Ru2Al9 (space group P21/c); r2SCAN; single-crystal elastic constant C11 154 GPa; single-crystal elastic constant C12 96.5 GPa; single-crystal elastic constant C13 58.7 GPa; single-crystal elastic constant C22 183 GPa; single-crystal elastic constant C23 73.0 GPa; single-crystal elastic constant C33 161 GPa
Y₂AgTe (space group Cmcm); r2SCAN+rVV10; bulk modulus K 68 GPa
Ba2PtBi2 (space group C2/m); r2SCAN+rVV10; number of 5p electrons per barium atom in filled states 6.0; occupied Ba 5p band centre relative to EF -13.75 eV; number of 5d electrons per platinum atom in filled states 9.2; occupied Pt 5d band centre relative to EF -2.84 eV; number of 6s electrons per bismuth atom in filled states 1.8; occupied Bi 6s band centre relative to EF -10.60 eV
YZnInSe₃ (space group Pnma); r2SCAN+rVV10; calculated band gap Eg 1.81 eV
Ca₅In₂Ge (space group I4/mcm); r2SCAN; number of 4p electrons per germanium atom in filled states 4.1; occupied Ge 4p band centre relative to EF -1.38 eV
C₁₂H₁₂N₂O₈S (space group P1̄); r2SCAN+rVV10 shifted to the HSE06 gap; RI at 589 nm (42° from the c axis) 1.56; principal refractive index at 589 nm (38° from a) 1.79; n(589 nm) at 38° from the b axis 1.87
Rb₃Ac₂PaTe₆ (space group C2/m); r2SCAN+rVV10; unsigned on-site spin magnetic moment (Pa, w/ SOC) 1.41 μB
Rb₄U₃PuO₁₂ (space group C2/m); r2SCAN+U; unsigned on-site spin magnetic moment (Pu, w/ SOC) 3.40 μB
ScAu2Sb (space group P4/mmm); r2SCAN; hyperbolic bandwidth 0.00 eV; mean ε2 over 800–2500 nm (interband only, no Drude term) 39
GeSeBr (space group C2/m); r2SCAN+rVV10; calculated band gap Eg 1.64 eV
Cu₃Ag₄ (space group I4/mmm); r2SCAN; electronic DOS at the Fermi energy 0.28 per eV per atom
Ra₂HfSe₄ (space group I4/mmm); r2SCAN+rVV10; hull distance 0.0 meV atom⁻¹; atomization energy per atom 4.99 eV atom⁻¹; theoretical density 7.03 g/cc; DFT+SOC formation energy -2.007 eV atom⁻¹
Pb2CuUS5 (space group Cmc21); r2SCAN; dNN(Cu–S) 2.28 Å; dNN(U–S) 2.59 Å; dNN(Pb–S) 2.83 Å
La4SnSeS2 (space group P2/m); r2SCAN+rVV10; interband imaginary permittivity ε″ at 0.5 eV 33; interband imaginary permittivity ε″ at 0.75 eV 17; interband imaginary permittivity ε″ at 1 eV 8.3; interband imaginary permittivity ε″ at 1.25 eV 7.5; interband imaginary permittivity ε″ at 1.5 eV 8.8; interband imaginary permittivity ε″ at 2 eV 8.1
CoIrSe6 (space group P-1); r2SCAN; N(EF) with SOC 0.07 per eV per atom
Mg₂NbPd₉ (space group P4/mmm); r2SCAN; N_4d(EF) of Nb in states/(eV·Nb atom) 0.65; N_4d(EF) of Pd in states/(eV·Pd atom) 0.61
Sc₂CoAg (space group P4/mmm); r2SCAN; size of the Co NMR quadrupolar coupling CQ 10.2 MHz; highest nuclear quadrupole resonance frequency of cobalt 2.19 MHz; Ag-site Vzz -5.64 ×10²¹ V/m²; Ag quadrupolar asymmetry parameter ηQ 0.00
SrYPdSe₃ (space group Cmcm); r2SCAN; calculated band gap Eg 0.00 eV
CaGa₂Al₄ (space group Cmmm); r2SCAN; ε1 at 633 nm -6.2; dielectric loss factor ε″ at 633 nm wavelength 33
RuSbO₄ (space group P2/c); r2SCAN; dNN(Sb–O) 1.97 Å; dNN(Ru–O) 2.00 Å
Ca₃InSn₂ (space group P4/mmm); r2SCAN; N_3d(EF) of Ca in states/(eV·Ca atom) 0.22; N_5s(EF) of In in states/(eV·In atom) 0.060; N_5p(EF) of In in states/(eV·In atom) 0.38; N_5s(EF) of Sn in states/(eV·Sn atom) 0.056; N_5p(EF) of Sn in states/(eV·Sn atom) 0.49
Zr₄Ir₂N (space group Fd3̄m); r2SCAN; L* 74; CIE a* 2; b* 3; CIELAB chroma 4
(H3O)HSO4 (space group P21/c); r2SCAN+rVV10; me* at 10° from the ab-plane normal 0.53 m_e; electron effective mass perpendicular to that direction 0.55 m_e
Sc5Cu4Ag (space group P4/mmm); r2SCAN; average partial charge on scandium by Bader partitioning 1.50 e; average partial charge on copper by Bader partitioning -1.52 e; average partial charge on silver by Bader partitioning -1.42 e